Calculated properties

crystal, space group, case, functional, atomic volume [A^3/atom]
A15 Mo3Sn, Pm-3n, -3% biaxial strain in the (001) plane, TM, 15.8
VRuCu2, P4/mmm, -, HSE06, 12.4